First-principles data

Compound; Symmetry; Functional; Magnetic moment per atom [Bohr magnetons per atom]
YTiTaO6; P21/c; r2SCANh; 0.00
TlPbMn₂SeBr₅; No. 11; r2SCAN+U+rVV10; 0.00